Calculated properties

Q: What does MACE-MPA-0 (machine-learned potential) give for the Hg_{Au} defect in RhPt₆Au [P4/mmm, #123] (substitution level 1/4)?
A: The substitution energy is -0.01 eV.

Q: What does LDA give for AgIn₃Sb₂Te₂ [P-4m2, #115]?
A: The G_VRH is 18.20 GPa, the Young's modulus E in the Hill approximation is 48.39 GPa, the elastic stiffness coefficient c11 is 75.76 GPa, the elastic stiffness coefficient c12 is 26.90 GPa and the elastic stiffness coefficient c13 is 39.52 GPa.

Q: What does r²SCAN give for SrIn₂P₂ [R-3m, #166]?
A: The mh* (harmonic average over directions) is 0.143 m_e.

Task: estimate the vdW-DF-C09 result for a (001) slab of ZrTiN [C2/m, #12] (19.7 Å thin film).
Answer: E_vac − EF 3.19 eV

Task: estimate the HSE03 result for a (110) slab of Ag₂PbBr₄ [C2/m, #12] (4.2 Å thin film).
Answer: E_vac − E_VBM 6.85 eV

Q: What does WC give for a (100) slab of YPd₂Au₈ [C2/m, #12] (14.4 Å thin film)?
A: The DOS near EF (about ±0.2 eV) is 0.367 states/eV per atom.

Q: What does HSE give for the Sn_{Sb} defect (next to 2 S) in Sb₄S₃Te₃ [P1, #1] (substitution level 1/12)?
A: The computed max. energy gap near EF is 0.938 eV and the computed HOMO-LUMO gap is 0.000 eV.

Q: What does MS1 give for the Bi_{Ca} defect (site 3 of 3) in Ca₅ZnO₆ [C2/m, #12] (substitution level 1/20) (remark: doubtful: it includes the strain energy of another functional's geometry)?
A: The substitution energy is 6.40 eV.

Task: estimate the HSE result for a (100) slab of BeCd₂SeTe₂ [I-4m2, #119] (6.4 Å thin film).
Answer: E_vac − E_VBM 5.57 eV

Task: estimate the MS1 result for In substituting for Sn in Cu2ZnSnSSe3 [P1] (1 in 4) (remark: doubtful: it includes the strain energy of another functional's geometry).
Answer: substitution energy -0.39 eV

Task: estimate the optB88-vdW result for the Ga_{Co} defect (6-fold site) in Ti₄Co₇Ge₆ [Im-3m, #229] (substitution level 1/14).
Answer: DOS near EF (about ±0.4 eV) 0.927 states/eV per atom

Q: What does optB88-vdW give for the (110) surface of Zr3Pd2Al [P4/mmm] (8.5 Å film) (remark: doubtful: it includes the strain energy of another functional's geometry)?
A: The E_surf is 1.75 J/m2.

Task: estimate the r²SCAN result for Ga substituting for Al (site 1 of 2) in In2Al3N5 [C2] (1 in 9).
Answer: unit-cell parameter a 10.24 Å, cell parameter along the b axis 4.635 Å, c-axis length 7.259 Å, average distance from the dopant site to its 4 nearest neighbors 1.958 Å and relative change in volume per atom 0.601 %

Q: What does r²SCAN give for a neutral Te vacancy (site 4 of 9) in InSb5Te9 [P3m1] (45-atom cell, from the pure elements) (remark: doubtful: it includes the strain energy of another functional's geometry)?
A: The ΔEf is 1.42 eV.

Q: What does SOGGA give for a (110) slab of VCr₃ [Cmcm, #63] (9.3 Å thin film) (remark: doubtful: it includes the strain energy of another functional's geometry)?
A: The E_surf is 3.80 J/m2.

Task: estimate the SevenNet-l3i5 (machine-learned potential) result for IrBi2 [C2/m].
Answer: heat of formation -0.01 eV atom⁻¹

Q: What does r²SCAN give for the (001) surface of Sc2MoO6 [P42/mnm] (18.5 Å film)?
A: The E_vac − E_VBM is 4.60 eV.

Task: estimate the GGA-PBEsol result for a (10-10) slab of MAX-phase Hf₂AlC (8.4 Å thin film).
Answer: E_surf 2.55 J/m2

Q: What does rev-vdW-DF2 give for Ti₁₀PtSb₅ [I422, #97]?
A: The DOS near EF (about ±0.4 eV) is 0.964 states/eV per atom.

Task: estimate the HSE03 result for a (111) slab of Cs₂ThI₆ [Fm-3m, #225] (20.6 Å thin film).
Answer: computed minimum direct band gap 3.872 eV

Q: What does HSE give for Cu2InGaSe4 [I-4]?
A: The G_VRH is 9.74 GPa, the Young's modulus E in the Hill approximation is 25.92 GPa, the E_mix (ref. CuInSe₂ and CuGaSe₂, both I-42m) is -4.422 meV per atom and the Poisson's ratio νH in the Hill approximation is 0.331.

Task: estimate the LDA result for the Ti_{Zr} defect (site 3 of 3) in Zr₁₀Ga₆C [P-31m, #162] (10% Ti doping).
Answer: DOS near EF (about ±0.4 eV) 0.855 states/eV per atom

Q: What does GGA-PBEsol give for ScFeSi [P4/nmm, #129]?
A: The B0 is 124 GPa.

Q: What does mBEEF give for the (010) surface of SrAuGa2Sn [Imm2] (9.3 Å film)?
A: The E_vac − EF is 3.98 eV.